Computed values

SiOCH model surface of methylated a-SiO2 (2.8 Si-CH3/nm², 1.4 OH/nm²), (cyclopentadienyl)trimethoxohafnium adsorbed, 1.45 nm² supercell by transition-state theory on HSE06-D3(BJ)//r²SCAN+rVV10 (remark: not checked against measurements; one patch of a glass that a learned potential made; the slab may have a lower form) => Arrhenius E_des for intact molecular desorption at 250 °C 1.00 eV, decadic logarithm of the molecular desorption rate constant in s⁻¹ at 150 °C 9.8, decadic logarithm of the molecular desorption rate constant in s⁻¹ at 250 °C 12.1
clean Ru(0001), trichloro(cyclopentadienyl)hafnium adsorbed on a full inhibitor layer of acetylacetone (enol) (bound by Hacac → C5H7O2* + ½ H2; 2.5 per nm²), 1.57 nm² supercell by transition-state theory on optB88-vdW//r²SCAN+rVV10 (remark: not checked against measurements; with estimated vibrations) => Arrhenius E_des for intact molecular desorption at 250 °C 0.75 eV, decadic logarithm of the molecular desorption rate constant in s⁻¹ at 150 °C 8.8, decadic logarithm of the molecular desorption rate constant in s⁻¹ at 250 °C 10.6, decadic logarithm of the molecular desorption rate constant in s⁻¹ at 350 °C 11.7
a-Al2O3 (7.2 OH/nm²), HfCl4 adsorbed on a full inhibitor layer of bis(dimethylamino)dimethylsilane (bound by SiMe2(NMe2)2 + H* → SiC4H12N* + C2H7N; 1.8 per nm²), 1.11 nm² supercell by transition-state theory on rev-vdW-DF2//r²SCAN+rVV10 (remark: not checked against measurements; one patch of a glass that a learned potential made; the slab has a lower form; with estimated vibrations) => Arrhenius E_des for intact molecular desorption at 250 °C 0.92 eV, decadic logarithm of the molecular desorption rate constant in s⁻¹ at 150 °C 7.8, decadic logarithm of the molecular desorption rate constant in s⁻¹ at 250 °C 9.9, decadic logarithm of the molecular desorption rate constant in s⁻¹ at 350 °C 11.3
clean W(110), MoOCl4 adsorbed on a full inhibitor layer of butylphosphonic acid (bound by BuPO3H2 → PC4H10O3* + ½ H2; 5.4 per nm²), less one molecule per cell,, 1.48 nm² supercell by transition-state theory on rev-vdW-DF2//r²SCAN+rVV10 (remark: not checked against measurements; each molecule is taken to wait as the bound ion; the adsorbed precursor is ionized, so this holds only at about one per cell; the reference layer relaxed to a lower form; with estimated vibrations) => Arrhenius E_des for intact molecular desorption at 400 °C 2.23 eV, decadic logarithm of the molecular desorption rate constant in s⁻¹ at 250 °C -5.0, decadic logarithm of the molecular desorption rate constant in s⁻¹ at 400 °C -0.1, decadic logarithm of the molecular desorption rate constant in s⁻¹ at 550 °C 2.9
a-Si3N4 surface at coverages of 4.3 nm⁻² for F and 4.3 nm⁻² for NH, (dimethylamino)trimethylsilane adsorbed, 1.16 nm² supercell by transition-state theory on HSE06-D3(BJ)//r²SCAN+rVV10 (remark: not checked against measurements; one patch of a glass that a learned potential made; the slab has a lower form) => Arrhenius E_des for intact molecular desorption at 250 °C 0.74 eV, decadic logarithm of the molecular desorption rate constant in s⁻¹ at 150 °C 9.3, decadic logarithm of the molecular desorption rate constant in s⁻¹ at 250 °C 10.9, decadic logarithm of the molecular desorption rate constant in s⁻¹ at 350 °C 12.1, decadic logarithm of the molecular desorption rate constant in s⁻¹ at 450 °C 12.9
amorphous HfO2 with 6.7 OH per nm², (cyclopentadienyl)tris(dimethylamido)hafnium adsorbed on a full inhibitor layer of acetic acid (bound by AcOH + OH* → C2H3O2* + H2O; 6.7 per nm²), less one molecule per cell,, 1.19 nm² cell by transition-state theory on optB88-vdW//r²SCAN+rVV10 (remark: not checked against measurements; a better pose may have been missed; one patch of a glass that a learned potential made; with estimated vibrations) => Arrhenius E_des for intact molecular desorption at 250 °C 0.90 eV, decadic logarithm of the molecular desorption rate constant in s⁻¹ at 150 °C 8.4, decadic logarithm of the molecular desorption rate constant in s⁻¹ at 250 °C 10.5, decadic logarithm of the molecular desorption rate constant in s⁻¹ at 350 °C 11.8